With HSE06-D3//r2SCAN+rVV10, we obtain for an amorphous Si2N2O surface (NH2: 1.7 nm⁻², OH: 3.4 nm⁻², NH: 3.4 nm⁻²) with adsorbed Mo(CO)6 (molecularly adsorbed at 0.85 per nm²) (remark: not checked against measurements; one small patch, and a learned potential made the glass; the surface is metastable, as it has a lower form) an E$_{ads}$ (negative for stable adsorption) of -0.70 eV. Calculations on a Zn atom (bonded to 4 O; 3.11 Å from the defect) at an O vacancy holding one H (charge -1; as H on metal; the missing O was bonded to 2 In and 1 Ga; nearest metals Ga at 1.9 Å, In at 2.0 Å, In at 3.1 Å, Zn at 3.1 Å and In at 3.8 Å) in amorphous InGaZnO$_{4}$ with a low mass density of 4.75 g cm⁻³ with LAK on r2SCAN geometries (remark: such values missed their lab check; a learned potential made the glass; it may ionize in a larger cell; metals trap two of the electrons, and in HSE06 such forms are almost never as stable as charge +1; the sign means little, as η is near 1) yield a zinc-67 quadrupolar coupling C_Q of 22.3 MHz.